Formula, Symmetry, Method, Computed band gap [eV]
Ca6Au5Ga, Immm, r2SCAN, 0.0